RhPdBi4 (P2/m)
functional: WC
remark: doubtful: it includes the strain energy of another functional's geometry
energy of mixing from Bi2Pd and Bi2Rh in the I4/mmm structure: -16.43 meV/atom

Bi8Pd3Rh (C2/m)
functional: GGA-PBEsol
remark: doubtful: the cell and its end members may not have kept one structure
energy of mixing from Bi2Pd and Bi2Rh in the I4/mmm structure: -9.707 meV/atom